[HSE06 hybrid DFT] Ti2PtGe2 in P4/mbm: elastic constant C33 = 207.7 GPa, elastic constant C44 = 100.5 GPa, highest zone-centre vibration of the computed cell = 321.9 cm⁻¹, Poisson's ratio (Hill average) = 0.294, longitudinal speed of sound in a polycrystal = 5.452 km/s, transverse speed of sound in a polycrystal = 2.946 km/s
[DFT (PBEsol)] BaSr4Ca4 in I4/mmm, neutral N_{i} center, relative to the pure elements, supercell of 27 atoms: defect formation energy = -1.9 eV
[HSE06 hybrid DFT] MgCd4Se2Te3 in Cm, neutral V_{Se} center (site 2 of 2), 30 atoms per supercell: theoretical widest gap near the Fermi level = 1.310 eV, theoretical gap between filled and empty levels = 1.310 eV
[DFT-LDA] fcc zirconium, (110)-oriented surface, 4.7 Å slab: density of states within about 0.2 eV of the Fermi level = 1.673 states/eV per atom
[SevenNet-l3i5 (machine-learned potential)] Ca2AuGa in Amm2, (010)-oriented surface, 8.2 Å slab: surface energy = 0.5 J/m2
[r2SCAN meta-GGA] RuPSe in P2_1/c, (010)-oriented surface, 5.9 Å slab: electron affinity = 4.7 eV
[r2SCAN meta-GGA] wurtzstannite CZGS: energy of formation = -0.6 eV/atom
[HSE06 hybrid DFT] SrScAgSSe2 in Cmcm: theoretical band gap = 1.9 eV
[r2SCAN meta-GGA] palladium ditelluride in Pnma, neutral V_{Pd} center, 24 atoms per supercell: density of states within about 0.4 eV of the Fermi level = 0.457 states/eV per atom
[DFT-LDA] hexagonal diamond elemental silicon in P6_3/mmc, F_{Si} center, 1 of 36 replaced (remark: doubtful): net spin moment of the cell = 0.001 μB, largest spin moment on one atom = 0.000 μB
[HSE06+D3] Hf5SSe8Te in Cm, sheet, 1 layer: ionization energy = 5.9 eV
[SCAN+rVV10] Hf4TaSe10 in P-1, Nb_{Hf} center (site 1 of 2), 1 of 8 replaced: density of states within about 0.4 eV of the Fermi level = 0.316 states/eV per atom
[r2SCAN+rVV10] aluminium antimonide, Pb_{Al} center, 1 of 27 replaced: substitution energy = 1.4 eV
[BEEF-vdW] MgRuCoSi in F-43m: theoretical band gap = 0.0 eV
[r2SCAN meta-GGA] Ba2Au2Sn in Immm, (010) surface, 12.8 Å film: mean distance to the nearest neighbour = 3.039 Å, distance between the film's outermost nuclei = 12.51 Å, shortest distance between two atoms = 2.809 Å
[HSE06 hybrid DFT] BaPtPdAl2 in Cmme, (110)-oriented surface, 8.9 Å slab: density of states within about 0.2 eV of the Fermi level = 0.425 states/eV per atom